{"compound": "bare TiO2(110) in the rutile structure", "system": "ordered monolayer of the carboxylic acid C12H24O3 (R-COOH → RCOO* + H*, R = 11-hydroxyundecyl, H* on a surface anion)", "method": "rev-vdW-DF2", "remark": "this kind of calculation missed its lab check; sensitive to the slab's thickness; at one density or more, not every molecule is bonded to the surface; at one density or more, protons moved, so the layer isn't quite the equation's product", "molecular areal density of lowest energy per molecule (candidates 2.61, 3.49 and 5.23) [molecules/nm²]": 2.61}
{"compound": "bare Ag(111)", "system": "ordered monolayer of the phosphonic acid C11H26NO3P (R-PO(OH)2 → RPO3H* + ½ H2, R = 11-aminoundecyl)", "method": "BEEF-vdW on rev-vdW-DF2 geometries", "remark": "this kind of calculation missed its lab check", "molecular areal density of lowest energy per molecule (candidates 3.47, 3.97 and 4.63) [molecules/nm²]": 3.97}
{"compound": "bare RuAl(110)", "system": "ordered monolayer of the thiol C7H8S (R-SH → RS* + ½ H2, R = benzyl)", "method": "BEEF-vdW on rev-vdW-DF2 geometries", "remark": "this kind of calculation missed its lab check; r2SCAN+rVV10's magnetism here may be an artefact; at one density or more, a ring has leant over, and binds through its carbons", "grafting density σ with the lower energy per molecule (tested at 3.19 and 3.99) [molecules/nm²]": 3.99}
{"compound": "bare Ir(111)", "system": "ordered monolayer of the phosphonic acid C12H24F3O3P (R-PO(OH)2 → RPO3H* + ½ H2, R = 12,12,12-trifluorododecyl)", "method": "optB88-vdW on rev-vdW-DF2 geometries", "remark": "this kind of calculation missed its lab check", "molecular areal density of lowest energy per molecule (candidates 3.14, 3.93 and 4.49) [molecules/nm²]": 3.93}
{"compound": "bare (-111)-oriented monoclinic ZrO2 surface", "system": "ordered monolayer of the carboxylic acid C12H24O2 (R-COOH → RCOO* + H*, R = undecyl, H* on a surface anion)", "method": "r2SCAN+rVV10 on rev-vdW-DF2 geometries", "remark": "this kind of calculation missed its lab check", "grafting density σ with the lower energy per molecule (tested at 2.25 and 4.51) [molecules/nm²]": 2.25}
{"compound": "hydroxylated α-Al2O3(0001) surface with 15.3 bridging OH groups per nm²", "system": "ordered monolayer of the aminosilane C15H36N2Si (O-H* + R-SiMe2(NMe2) → O-SiMe2R* + HNMe2, R = 11-aminoundecyl)", "method": "rev-vdW-DF2", "remark": "this kind of calculation missed its lab check", "molecular areal density of lowest energy per molecule (candidates 2.04, 2.56 and 3.41) [molecules/nm²]": 2.04}
{"compound": "Ni(111) (clean surface)", "system": "ordered monolayer of the phosphonic acid C7H9O3P (R-PO(OH)2 → RPO3H* + ½ H2, R = benzyl)", "method": "rev-vdW-DF2", "remark": "this kind of calculation missed its lab check", "molecular areal density of lowest energy per molecule (candidates 3.21, 3.85 and 4.81) [molecules/nm²]": 3.21}
{"compound": "bare (001)-oriented monoclinic HfO2 surface", "system": "ordered monolayer of the thiol C11H25NS (R-SH → RS* + H*, R = 11-aminoundecyl, H* on a surface anion)", "method": "BEEF-vdW on rev-vdW-DF2 geometries", "remark": "this kind of calculation missed its lab check", "grafting density σ with the lower energy per molecule (tested at 2.53 and 3.79) [molecules/nm²]": 2.53}